r2SCAN-D4//PBE0-D3(BJ) gives the gas-phase reaction SiMe3(NHEt) → SiHMe3 + HN=CHMe (remark: not checked against measurements) a reaction enthalpy at 298 K of 145.2 kJ/mol.

PBE0-D3(BJ) predicts that the gas-phase reaction BH2(OH) → BH + H2O (remark: not checked against measurements) has a reaction enthalpy at 298 K of 505.4 kJ/mol and a reaction entropy at 298 K and 1 bar of 130 J/(mol K).

r2SCAN-D4//ωB97X-D3(BJ) predicts that the vapor-phase conversion of TaF5 and AlCl3 into TaClF4 and AlCl2F by exchange of ligands (remark: not checked against measurements) has a reaction enthalpy at 298 K of 6.7 kJ/mol.

RPBE//PBE0-D3(BJ) gives the gas-phase reaction TaF5 → TaF4 + F a reaction enthalpy at 298 K of 560.5 kJ/mol.

optB88-vdW//PBE0-D3(BJ) predicts that the gas-phase reaction SiH3OH → SiHOH + H2 (remark: not checked against measurements) has a reaction enthalpy at 298 K of 168.7 kJ/mol.

ωB97M-V//ωB97X-D3(BJ) predicts that the gas-phase reaction MoH2Cp2 + SiH3OSiOSiH3 → MoH(SiH(OSiH3)2)Cp2 (second reactant: a molecular model of a twofold Si, which is a silylene; surface modeled: silica) (remark: not checked against measurements) has a reaction enthalpy at 298 K of -187.9 kJ/mol, a Gibbs energy of reaction at 100 °C and 1 bar of -113.7 kJ/mol, a Gibbs energy of reaction at 200 °C and 1 bar of -93.4 kJ/mol, a Gibbs energy of reaction at 300 °C and 1 bar of -73.2 kJ/mol and a Gibbs energy of reaction at 400 °C and 1 bar of -53.2 kJ/mol.

PW6B95-D3(BJ)//ωB97X-D3(BJ) predicts that the gas-phase ligand exchange SiH(CH3)3 + Zn(C2H5)2 → Si(CH2CH3)(CH3)3 + ZnH(C2H5) (remark: not checked against measurements) has a reaction enthalpy at 298 K of -25.2 kJ/mol.

optB88-vdW//PBE0-D3(BJ) predicts that the gas-phase reaction Al(CH3CH(CH2)CH3)2(acac) → Al(CH3CH(CH2)CH3)(acac)(CH3) + CH3CHCH2 (acac: acetylacetonate) (remark: not checked against measurements) has a reaction enthalpy at 298 K of 73.2 kJ/mol.

ωB97M-V//PBE0-D3(BJ) gives the gas-phase reaction Mo(OEt)6 + H2O → Mo(OH)(OEt)5 + EtOH (remark: not checked against measurements) a reaction enthalpy at 298 K of 23.2 kJ/mol, a Gibbs energy of reaction at 298 K and 1 bar of 10 kJ/mol, a Gibbs energy of reaction at 500 K and 1 bar of 1 kJ/mol and a Gibbs energy of reaction at 700 K and 1 bar of -8 kJ/mol.

r2SCAN-D4//PBE0-D3(BJ) gives the gas-phase reaction SbH2(OEt) → SbH2(OH) + C2H4 (remark: not checked against measurements) a reaction enthalpy at 298 K of 69.3 kJ/mol.

ωB97M-V//ωB97X-D3(BJ) predicts that the gas-phase ligand exchange WH2Cp2 + Al(CH3)3 → WH2(CH3)Cp + Al(CH3)2Cp (remark: not checked against measurements) has a reaction enthalpy at 298 K of 221.6 kJ/mol, a Gibbs energy of reaction at 100 °C and 1 bar of 205.5 kJ/mol, a Gibbs energy of reaction at 200 °C and 1 bar of 200.7 kJ/mol, a Gibbs energy of reaction at 300 °C and 1 bar of 195.9 kJ/mol and a Gibbs energy of reaction at 400 °C and 1 bar of 190.9 kJ/mol.

PBE0-D3(BJ)//ωB97X-D3(BJ) gives the gas-phase ligand exchange Ti(CH3)Cl3 + SiH2Cl2 → TiCl4 + SiH2ClCH3 (remark: not checked against measurements) a reaction enthalpy at 298 K of -70.5 kJ/mol.

optB88-vdW//PBE0-D3(BJ) predicts that the gas-phase reaction BH2N(C(CH3)(NCH3))(CH3) → BH2N(C(CH3)(N))(CH3) + CH3 (remark: not checked against measurements) has a reaction enthalpy at 298 K of 314.8 kJ/mol.

ωB97M-V//ωB97X-D3(BJ) predicts that the gas-phase abstraction TaCl5 + CH3 → TaCl4 + CH3Cl (remark: this method missed its lab check on transition metals' reaction enthalpies; strong spin-orbit coupling is left out) has a reaction enthalpy at 298 K of -13.5 kJ/mol, a Gibbs energy of reaction at 100 °C and 1 bar of -21.9 kJ/mol, a Gibbs energy of reaction at 200 °C and 1 bar of -23.5 kJ/mol, a Gibbs energy of reaction at 300 °C and 1 bar of -24.7 kJ/mol and a Gibbs energy of reaction at 400 °C and 1 bar of -25.7 kJ/mol.

PBE0-D3(BJ) gives the gas-phase reaction Ga(iBu)Cl2 → GaHCl2 + Me2C=CH2 (remark: not checked against measurements) a reaction enthalpy at 298 K of 118.8 kJ/mol and a reaction entropy at 298 K and 1 bar of 166 J/(mol K).

ωB97M-V//PBE0-D3(BJ) predicts that the gas-phase reaction Sn(NEtMe)4 + H2S → Sn(NEtMe)3(SH) + HNEtMe (remark: not checked against measurements) has a reaction enthalpy at 298 K of -63.3 kJ/mol, a Gibbs energy of reaction at 298 K and 1 bar of -74 kJ/mol, a Gibbs energy of reaction at 500 K and 1 bar of -81 kJ/mol and a Gibbs energy of reaction at 700 K and 1 bar of -89 kJ/mol.

ωB97M(2)//PBE0-D3(BJ) gives the gas-phase reaction GaCl2(NHMe) → GaHCl2 + HN=CH2 (remark: not checked against measurements) a reaction enthalpy at 298 K of 145.1 kJ/mol.

PBE0-D3(BJ) predicts that the gas-phase reaction WOCl3 → WCl3 + O (remark: not checked against measurements) has a reaction enthalpy at 298 K of 651.1 kJ/mol and a reaction entropy at 298 K and 1 bar of 130 J/(mol K).

r2SCAN+rVV10//PBE0-D3(BJ) predicts that the gas-phase reaction Ta(CH3)3Cl2 → Ta(CH3)3Cl + Cl (remark: not checked against measurements) has a reaction enthalpy at 298 K of 433.1 kJ/mol.

PW6B95-D3(BJ)//ωB97X-D3(BJ) gives the gas-phase protolysis WH2Cp2 + N2H4 → WH2(NH2NH)Cp + CpH (remark: the same calculation in ωB97M-V missed its lab check on transition metals' reaction enthalpies) a reaction enthalpy at 298 K of 140.1 kJ/mol.

PBE0-D3(BJ)//ωB97X-D3(BJ) predicts that the gas-phase oxidative addition Ru(CH3)Cp(CO) + SiH2Cl2 → Ru(SiH2Cl)(CH3)CpCl(CO) (remark: the same calculation in ωB97M-V missed its lab check on transition metals' reaction enthalpies; the bond is only partly broken in the product) has a reaction enthalpy at 298 K of -104.1 kJ/mol.

ωB97M-V//PBE0-D3(BJ) predicts that the gas-phase reaction BiH2(NH2) → BiH + NH3 (remark: not checked against measurements; spin-orbit coupling is treated only roughly) has a reaction enthalpy at 298 K of -30.1 kJ/mol, a Gibbs energy of reaction at 298 K and 1 bar of -64 kJ/mol, a Gibbs energy of reaction at 500 K and 1 bar of -86 kJ/mol and a Gibbs energy of reaction at 700 K and 1 bar of -107 kJ/mol.

r2SCAN-D4//PBE0-D3(BJ) predicts that the gas-phase reaction SiH3(vinyl) → SiH4 + C2H2 (remark: not checked against measurements) has a reaction enthalpy at 298 K of 184.6 kJ/mol.

ωB97M-V//ωB97X-D3(BJ) predicts that the gas-phase oxidative addition Pt(acac)2 + HCl → PtH(acac)2Cl (acac: acetylacetonate) (remark: this method missed its lab check on transition metals' reaction enthalpies; a species has a lower, rearranged form) has a reaction enthalpy at 298 K of 23.2 kJ/mol, a Gibbs energy of reaction at 100 °C and 1 bar of 73.6 kJ/mol, a Gibbs energy of reaction at 200 °C and 1 bar of 87.6 kJ/mol, a Gibbs energy of reaction at 300 °C and 1 bar of 101.6 kJ/mol and a Gibbs energy of reaction at 400 °C and 1 bar of 115.6 kJ/mol.